Computed values

formula & symmetry & system & method & remark & result \\
\hline
one Sb atom filling a single Ni vacancy 0.2 Å beneath the Al/Ni-terminated (110) facet of NiAl & - & Sb moves off-site on relaxation & RPBE on rescaled rev-vdW-DF2 geometries & the same calculation in rev-vdW-DF2 missed its lab check on pure metals & substitution energy (Sb taken from gaseous SbH3 minus 3/2 H2, Ni returned to ferromagnetic solid Ni) -0.92 eV; segregation energy (from the like site 4.2 Å deep, negative if this site is favored) -3.86 eV \\
polar orthorhombic ZrO$_{2}$ (space group Pca2₁) & - & biaxial strain -1% in the (001) film plane, domain-wall-free polarization switching through the t-phase & RPA@r²SCAN on r²SCAN+rVV10 geometries & not checked against measurements & switching barrier 47.4 meV per formula unit \\
pair of neutral Be and C atoms in vacuum & - & head-on approach along the lowest potential curve found, at the stated c.m. energy & scalar-relativistic ωB97M-V & not checked against measurements & distance of closest approach (at 1 eV) 1.222 Å; distance of closest approach (at 3 eV) 1.133 Å; distance of closest approach (at 10 eV) 0.947 Å; distance of closest approach (at 30 eV) 0.710 Å; distance of closest approach (at 100 eV) 0.4548 Å; distance of closest approach (at 300 eV) 0.2929 Å \\
gas-phase dissociative electron attachment e⁻ + ZnMeCl → ZnCl + CH3⁻ & - & - & PBE0-D3(BJ)//ωB97X-D3(BJ) & not checked against measurements & thermochemical threshold energy at 0 K 3.17 eV \\
zinc-blende InP & - & C at the In position (C$_{\mathrm{In}}$), defects of charge +1 at 1 × 10²⁰ cm⁻³, no scattering by free electrons or holes & PBEsol (partly with r²SCAN force constants) + T-matrix and Boltzmann transport & the same calculation in r2SCAN missed its lab check on dopants that give free carriers; the defect's scattering is probably a little low & lattice thermal conductivity at 300 K (free paths limited by boundaries to 20 nm) 3.20 W/(m K); lattice thermal conductivity at 300 K (free paths limited by boundaries to 100 nm) 6.45 W/(m K); lattice thermal conductivity at 300 K (free paths limited by boundaries to 1000 nm) 12.6 W/(m K) \\
an adatom of Se on free-standing monolayer 2H-WS2 & - & - & HSE06 & - & most stable charge with Fermi level in mid gap 0.00 e; only stable charge 0.00 e \\
the gas-phase reaction [SrMe2]2 → 2 SrMe2 & - & - & a collision-limit estimate on ωB97M-V//PBE0-D3(BJ) & not checked against measurements & log10 of an upper bound on the high-pressure rate constant in s⁻¹ (200 °C) -5.8; log10 of an upper bound on the high-pressure rate constant in s⁻¹ (300 °C) -1.6; log10 of an upper bound on the high-pressure rate constant in s⁻¹ (400 °C) 1.4 \\
α-Al$_{2}$O$_{3}$ & - & H at the O position (H$_{\mathrm{O}}$), net charge -1, off-centre H in the optimised geometry, akin to an interstitial with an adjacent vacancy & HSE06 & - & distance from H to Al (the 4th nearest Al among the neighbors of H and of its starting site) 2.60 Å; stretching force constant between H and Al (the 4th nearest Al among the neighbors of H and of its starting site) -0.1 eV/Å²; distance from H to Al (the 5th nearest Al among the neighbors of H and of its starting site) 3.49 Å; stretching force constant between H and Al (the 5th nearest Al among the neighbors of H and of its starting site) -0.7 eV/Å² \\
a-Ta$_{3}$N$_{5}$ & - & reaction Ta-N + H2O → Ta-OH + H-N of one molecule with one Ta-N bond, local geometry of one bond selected for a low transition state: length 2.06 Å, Ta–N–Ta angles involving it 103° and 119°, 6 N nearest neighbours at the attacked Ta, 3 Ta at the leaving N & PBE0-D3(BJ) on r²SCAN+rVV10 geometries & a learned potential made the glass & computed gap of the cell at Γ (before the molecule comes) 3.05 eV; computed gap of the cell at Γ (with the molecule beside it, before it reacts) 3.01 eV \\
gas-phase reaction Ir(MeCp)(chd) → IrH(chd) + cyclo[C(CH2)CHCHCHCH] & - & chd: 1,3-cyclohexadiene & r²SCAN+rVV10//PBE0-D3(BJ) & the same calculation in ωB97M-V missed its lab check on main-group barriers; the saddle lies below the separated products; a bond opens before this saddle, over an unknown barrier & activation enthalpy at 298 K (one step) 180.5 kJ/mol \\
Ru & P63/mmc & Ru vacancy at the prismatic ⟨a⟩ edge dislocation, Burgers vector 1/3⟨11-20⟩, line along [0001], glide plane (1-100), one defect per 8.5 Å of line & r²SCAN on PBEsol geometries & this method missed its lab check in other metals & binding energy to the dislocation (positive if they attract) 1.98 eV \\
methylated a-SiO$_{2}$ representing SiOCH, with surface densities of 2.8 nm⁻² for Si-CH$_{3}$ and 1.4 nm⁻² for OH & - & reaction O-H* + Hf(NEtMe)4 → O-Hf(NEtMe)3* + HNEtMe (Hf(NEtMe)4 = tetrakis(ethylmethylamido)hafnium), supercell area 1.45 nm², p$_{gas}$ = 10 Pa & transition-state theory on ωB97M-V//r²SCAN+rVV10 & r2SCAN+rVV10 missed its lab check on sticking probabilities; an upper limit; no saddle was found; one patch of a glass that a learned potential made; the slab may have a lower form & log10 of the net rate per site in s⁻¹, ignoring competing reactions (150 °C) 4.1; log10 of the net rate per site in s⁻¹, ignoring competing reactions (250 °C) 4.1; log10 of the net rate per site in s⁻¹, ignoring competing reactions (350 °C) 4.0; log10 of the net rate per site in s⁻¹, ignoring competing reactions (450 °C) 4.0 \\
the reaction SiI3* → SiI2* + I* on Sc/Si-terminated ScSi(010) (axes c < a < b) & - & - & rev-vdW-DF2 & this method missed its lab check; the program warned about an electronic state; the saddle is mainly another motion than the bond's breaking; a reactant or product has no intact minimum; further bonds break past the saddle & activation barrier from the adsorbed reactant 0.26 eV \\
(10$\bar{1}$4) NiCl$_{2}$ & - & reaction Ni(dmpe)* + 2 Cl* → Ni vacancy + NiCl2(dmpe)(g) (dmpe = 1,2-bis(dimethylphosphino)ethane) at a top Ni atom (originally bonded to 5 Cl), in-plane supercell area: 1.44 nm2 & r²SCAN+rVV10 & not checked against measurements; another spin state is close in energy & desorption energy of the etch product 3.04 eV \\
P-doped amorphous SiO2 (PSG) with eight Si atoms for every P atom (simulation cell Si$_{32}$P$_{4}$O$_{74}$) & - & one NO molecule, at the diffusion bottleneck of one model cell, within a ring of 12 silicon, 1 phosphorus and 13 oxygen atoms, centred 2.22 Å from the nearest atom of the undistorted glass, with a closest contact of 2.51 Å between O and O & r²SCAN+rVV10 & the glass is a bond-switching model; the search can miss sites where the gas takes an electron or reacts & length of the hop over the barrier 7.5 Å; largest net move of an atom of the glass in the hop over the barrier 0.1 Å; barrier of that single hop from its shallower side (at coarser settings) 0.88 eV; barrier of that single hop from its deeper side (at coarser settings) 0.91 eV \\
near-interface C_Si in SiO$_{2}$/4H-SiC (polar faces) & - & within the 4H-SiC layer, 1.4 Å from its C-polar (000$\bar{1}$) face adjoining SiO$_{2}$ at interface 2, site bonded to 4 C & HISS & one site in one model; the same calculation in HSE06 missed its lab check & effective correlation energy U (charge 0) 3.76 eV \\
interstitial hydrogen near the SiO$_{2}$-on-Si$_{0.75}$Ge$_{0.25}$(110) interface, Si$_{0.75}$Ge$_{0.25}$ strained to Si & - & 0.1 Å into the Si0.75Ge0.25 from interface 2, bonded to 1 O at charge +1, bonded to 1 Si at charge -1 & HISS & one site in one model; a metastable level in HSE06; its depth differs with its charge; the same calculation in HSE06 missed its lab check & transition level above valence band of Si0.75Ge0.25 (+1/0) 1.10 eV \\
amorphous HfO2 with 6.7 OH per nm² & - & surface Hf atom (bonded to 6 O, and to F of the adsorbate; 3.3 Å below the adsorbate-free surface's top heavy atom; one of 2 alike) beside reacted F2 (split into 2 × F (on Hf)), coverage 0.84 per nm² & r²SCAN ΔSCF on r²SCAN+rVV10 geometries & its lab check passed, but had no case like this; one small patch, and a learned potential made the glass; other products may be lower; less sure for a transition metal in a compound & core-level Hf 4f7/2 binding-energy shift (relative to the substrate's own line) 0.32 eV; initial-state part of the Hf 4f7/2 shift (relative to the substrate's own line) 0.19 eV; final-state (screening) part of the Hf 4f7/2 shift (relative to the substrate's own line) 0.13 eV \\
reactant complex (RC) for the abstraction Zn(C$_{2}$H$_{5}$)$_{2}$(g) + OH(g) → Zn(C$_{2}$H$_{4}$)(C$_{2}$H$_{5}$)(g) + H$_{2}$O(g) & - & multiplicity: doublet & ωB97M-V//ωB97X-D3(BJ) & not checked against measurements & enthalpy at 298 K relative to the separated reactants -169.5 kJ/mol \\
surface reaction CH$_{2}$NH$_{2}$(a) → CH$_{2}$(a) + NH$_{2}$(a) over Si-terminated IrSi(011) (axes b < a < c) & - & - & r²SCAN+rVV10//rev-vdW-DF2 & not checked against measurements & reaction energy (each species adsorbed separately) -0.58 eV \\
amorphous In-Zn oxide (In:Zn = 1:2) & - & O atom (neighbours Zn at 2.04 Å (which has 4 O), In at 2.06 Å (4 O), In at 2.13 Å (4 O); 1.87 Å from the defect) at an O vacancy (charge +2; the missing O was bonded to 4 In; nearest metals In at 2.1 Å, In at 2.2 Å, In at 2.4 Å, In at 2.8 Å and Zn at 3.0 Å) & HSE06 ΔSCF on r²SCAN geometries & not checked against measurements; a learned potential made the glass; includes a lasting rearrangement of the glass; without the cell's charged background, about 0.2 eV higher per unit of positive charge & core-level O 1s binding-energy shift (relative to its element's mean in the defect-free film) 0.50 eV \\
hexagonal La2O3 & P-3m1 & vacancy of La next to a vacancy of O, in its lowest form at each charge & HSE06 & the pair may not be bound; not checked against measurements & change in formation energy at a hydrostatic volume change of -1.5% (charge -3, Fermi level at the valence band top) 182 meV; change in formation energy at a hydrostatic volume change of +1.5% (charge -3, Fermi level at the valence band top) -213 meV; change in formation energy at -2% biaxial strain in the (001) plane (charge -3, Fermi level at the valence band top) 182 meV; change in formation energy at +2% biaxial strain in the (001) plane (charge -3, Fermi level at the valence band top) -684 meV; change in formation energy at -1% strain under uniaxial stress along [100] in the most favourable orientation (charge -3, Fermi level at the valence band top) -100 meV; change in formation energy at +1% strain under uniaxial stress along [100] in the most favourable orientation (charge -3, Fermi level at the valence band top) -122 meV \\
MoF$_{4}$* → MoF$_{3}$* + F* on the Si-terminated (10$\bar{1}$1) surface of hexagonal MoSi$_{2}$ & - & - & harmonic transition-state theory on rev-vdW-DF2 & this method missed its lab check on barriers; the surface itself rearranges & log10 of the forward rate constant in s⁻¹ (200 °C) 10.5; log10 of the forward rate constant in s⁻¹ (300 °C) 11.1; log10 of the forward rate constant in s⁻¹ (400 °C) 11.5 \\
amorphous In-Ga-Zn-O (In:Ga:Zn = 2:2:1) & - & O atom (bonded to 3 In and 1 Ga at 2.00 to 2.46 Å), quenched, defect-free, sample ID 2 & r²SCAN with semicore states & such values missed their lab check; a learned potential made the glass & quadrupole coupling C_Q of ¹⁷O 3.00 MHz \\